Computed values

Compound & Space group & Method & Average DOS within approximately ±0.4 eV of the Fermi level [states/eV per atom] \\
\hline
Ca$_{2}$ZnGa$_{4}$Al$_{3}$ & P-4m2, no. 115 & HSE06 & 0.191 \\